* H_i in the interface region of Al2O3 on As-terminated GaAs(001), 8.8 Å into the GaAs from interface 1, the upper As-terminated (001) face of GaAs against Al2O3, bonded to 1 As + 1 Ga at charge +1, bonded to 1 Ga at charge -1: HSE06 (remark: one site in one model; a metastable level; this method missed its lab check) (+1/0) charge transition level above the VBM of GaAs 1.24 eV, trap depth below the GaAs conduction band edge, +1/0 transition 0.01 eV, +1/0 trap level above the valence band edge of amorphous Al2O3 5.16 eV, trap depth below the conduction band of amorphous Al2O3, +1/0 transition 0.28 eV, (0/-1) charge transition level above the VBM of GaAs 0.34 eV, trap depth below the GaAs conduction band edge, 0/-1 transition 0.91 eV
* oxygen vacancy near the interface between HfO2 and Ga-terminated GaAs(001), 4.4 Å into the amorphous HfO2 from interface 2, the lower cation-terminated (001) face of GaAs against HfO2, at a site bonded to 3 Hf: HSE06 (remark: one site in one model; one charge is only metastable; this method missed its lab check) (+1/0) charge transition level above the VBM of GaAs 1.75 eV, trap depth below the GaAs conduction band edge, +1/0 transition -0.50 eV, +1/0 trap level above the valence band edge of amorphous HfO2 3.92 eV, trap depth below the conduction band of amorphous HfO2, +1/0 transition 1.64 eV
* missing arsenic atom near the interface of Al0.25Ga0.75As coherently grown on GaAs(001), 9.2 Å into the GaAs from interface 1, at a site bonded to 4 Ga: TASK (remark: one site in one model; the defect moves or rebonds away from this site; not converged with the cell's size; the same calculation in HSE06 missed its lab check) (-1/-3) charge transition level above the VBM of GaAs 0.78 eV
* an As vacancy near the interface of pseudomorphic In0.5Ga0.5P on GaAs(001), 7.7 Å into the GaAs from interface 1, at a site bonded to 4 Ga: TASK (remark: one site in one model; one charge is only metastable; the same calculation in HSE06 missed its lab check) (+3/+2) charge transition level above the VBM of GaAs -0.07 eV, (+3/+1) charge transition level above the VBM of GaAs -0.25 eV, (+2/+1) charge transition level above the VBM of GaAs -0.42 eV